Calculated properties

RPBE run on S substituting for Si at the coincidence interface of C54 TiSi2(001) with Ti-terminated TiN(111), one solute atom per 1.38 nm², matched at 7:19 surface cells, rotated by 4.2°, TiN strained by -3.1% and -3.6%, with a the shortest axis and c the longest (remark: the same calculation in r2SCAN missed its lab check; an idealized interface, with no sites tried inside the TiN; the host has moments that may be an artifact; the interface was relaxed in a higher electronic state; the conductor would break within itself first) finished: Rice-Wang change in the work of separation per solute atom (negative if embrittling) (solute on the TiSi2 fracture surface) = -0.59 eV
RPBE run on interstitial B at the coincidence interface of tetragonal WSi2(110) with Ti-terminated TiN(111), one solute atom per 0.71 nm², matched at 4:9 surface cells, rotated by 0.2°, TiN strained by 1.2% and 0.4% (remark: the same calculation in r2SCAN missed its lab check; an idealized interface, with no sites tried inside the TiN; the conductor would break within itself first) finished: Rice-Wang change in the work of separation per solute atom (negative if embrittling) (solute on the WSi2 fracture surface) = -0.29 eV
RPBE run on N interstitial solute at the (101) TB in MnP-type NiSi, Γ = 1/1.01 atoms/nm² (remark: not checked against measurements; the fracture surfaces are metastable) finished: Rice-Wang change in the work of separation per solute atom (negative if embrittling) (solute at its most stable site on either fracture surface) = -1.17 eV
r²SCAN run on fluorine at the coincidence-lattice interface of rhodium (111) with the nitrogen-terminated (111) face of TiN, 1 solute per 1.00 nm², 16:13 surface unit cell match, twist angle 13.9°, TiN strain -0.4% and -0.4% (remark: this method missed its lab check; an idealized interface, with no sites tried inside the TiN; a lower, rearranged form isn't counted; the host has moments that may be an artifact) finished: Rice-Wang change in the work of separation per solute atom (negative if embrittling) (solute on the Rh fracture surface) = -2.01 eV, change in the work of separation per area (solute on the Rh fracture surface) = -0.32 J/m²
RPBE run on Cl substituting for Co at the coincidence interface of Si-terminated CoSi2(111) with Ta-terminated WC-type TaN(0001), 1 solute per 0.86 nm², 7:12 surface unit cell match, twist angle 10.9°, TaN strain -2.2% and -2.2% (remark: the same calculation in r2SCAN missed its lab check; an idealized interface, with no sites tried inside the TaN; the conductor would break within itself first) finished: Rice-Wang change in the work of separation per solute atom (negative if embrittling) (solute on the CoSi2 fracture surface) = -3.25 eV
RPBE run on Mo (bcc) sigma-5 (210)[001] symmetric tilt boundary containing Re, Γ = 1/0.89 atoms/nm² (remark: only its sign in r2SCAN was checked against measurements) finished: Rice-Wang change in the work of separation per solute atom (negative if embrittling) (solute left where the cleavage finds it) = 0.27 eV
PBEsol run on cobalt at the asymmetric Σ9 (111)/(-1-15)[1-10] tilt boundary in face-centered cubic copper, Γ = 1/1.00 atoms/nm² (remark: only its sign in r2SCAN was checked against measurements) finished: Rice-Wang change in the work of separation per solute atom (negative if embrittling) (solute at its most stable site on either fracture surface) = -0.04 eV
PBEsol run on Ru segregated at the Σ3 (111)[1-10] symmetric tilt grain boundary in fcc Rh, Γ = 1/0.75 atoms/nm² (remark: only its sign in r2SCAN was checked against measurements) finished: Rice-Wang change in the work of separation per solute atom (negative if embrittling) (solute at its most stable site on either fracture surface) = -0.07 eV
RPBE run on interstitial B at the Σ3 (112)[1-10] symmetric tilt grain boundary in L12 Al3Sc, Γ = 1/1.64 atoms/nm² (remark: not checked against measurements; the cut leaves faces that lie above the crystal's plain ones) finished: Rice-Wang change in the work of separation per solute atom (negative if embrittling) (solute at its most stable site on either fracture surface) = -0.45 eV
RPBE run on interstitial O at the Σ3 (112)[1-10] symmetric tilt grain boundary in fluorite CoSi2, Γ = 1/1.04 atoms/nm² (remark: not checked against measurements; the fracture surfaces are metastable) finished: Rice-Wang change in the work of separation per solute atom (negative if embrittling) (solute at its most stable site on either fracture surface) = -1.40 eV
RPBE run on Mo at the Ru(0001)/Ti(0001) coincidence interface, one solute atom per 1.01 nm², with Ti strained 2.2% and 2.2% to fit a 16:13 surface-cell match at 13.9° rotation (remark: the same calculation in r2SCAN missed its lab check; an idealized interface, with no sites tried inside the Ti; the conductor would break within itself first) finished: Rice-Wang change in the work of separation per solute atom (negative if embrittling) (solute on the Ti fracture surface) = 1.85 eV
RPBE run on Ti at the Σ7 (321)[-111] symmetric tilt grain boundary in fcc Ir, one solute atom per 0.83 nm² (remark: only its sign in r2SCAN was checked against measurements) finished: Rice-Wang change in the work of separation per solute atom (negative if embrittling) (solute left where the cleavage finds it) = 0.26 eV